First-principles data

[PBEsol at r²SCAN's lattice] Si, Sb_Si–Cᵢ, charge state +1, Cs symmetry: mean bond length d_C–Si from the defect C to its 2 nearest Si atoms (64-atom host supercell, 1×1×1 k-mesh) = 1.763 Å
[PBEsol at r²SCAN's lattice] α-quartz SiO₂, C_O, C1 geometry, q = -1: average C–Si bond length over 2 bonds to the defect C = 1.759 Å